Within PET-MAD-S 1.6 (machine-learned potential), orthorhombic Hf10Zn4AlGa intermetallic [Cmmm] is found to have a transverse elastic wave velocity in the polycrystal of 1.961 km s⁻¹ and a Θ_D (elastic) of 245.6 K.
Within PBEsol+DMFT, Ti2Au2AlIn [Amm2] is found to have a maximum PM-phase persistent d-shell moment of 0.480 μ_B, a largest unscreened (instantaneous) d-shell local moment of 1.738 μ_B and a mass enhancement factor of 1.388.
O_N (site 1 of 2) in rhombohedral Hf2ZrN2 (hafnium zirconium nitride) [R3m] (on 1 of 14 sublattice sites) was studied in PBEsol, where its substitution energy E_sub equals -1.4 eV.
Within r2SCAN, a (10-10)-oriented surface of trigonal Zr2N (zirconium nitride) [P-3m1] (14.1 Å slab) is found to have a density of states within about 0.2 eV of the Fermi energy of 0.966 states/eV per atom.
Within HSE06, the (001) surface of Na4UO5 [I4/m] (4.6 Å film) is found to have a mean NN distance of 2.159 angstrom, a slab thickness between the outermost nuclei of 2.443 angstrom and a minimum distance between any two atoms of 1.999 angstrom.
Within LDA, a (001)-oriented surface of orthorhombic BaCu2S2 (barium copper sulfide) [Pnma] (5.1 Å slab) (remark: doubtful: it includes the strain energy of another functional's geometry) is found to have a surface formation energy of 0.9 J/m2.
Va_Sb^{0} (site 1 of 4) in orthorhombic In2Al5Sb7 (indium aluminum antimonide) [Imm2] (supercell size: 28 atoms) was studied in LDA (remark: doubtful), where its M_tot per cell equals 0.130 μ_B and its maximum local spin moment equals 0.015 μ_B.
Within PET-OMat-S+D3(BJ) (machine-learned potential), H_i^{0} in orthorhombic ordered WS1.5Se0.5 [Imm2] (24-site supercell, all Δμ = 0 relative to the elemental phases) is found to have a formation enthalpy of 0.5 eV.
Al_Cu^{0} (site 2 of 2) in trigonal Ag3Cu2Al intermetallic [P3m1] (supercell size: 24 atoms) was studied in r2SCAN, where its density of states within about 0.4 eV of the Fermi energy equals 0.285 states/eV per atom.
Within LDA, a (010)-oriented surface of orthorhombic Sr3As2 (strontium arsenide) [Immm] (11.9 Å slab) is found to have a calculated VBM–CBM gap of 0.5 eV.
A (001)-oriented surface of orthorhombic V3SiC [Pnma] (22.2 Å slab) was studied in rev-vdW-DF2, where its E_vac − E_F equals 4.5 eV.
Within PBEsol, cubic MgScPtAu intermetallic [F-43m] is found to have an average volume per atom of 17 Å^3/atom.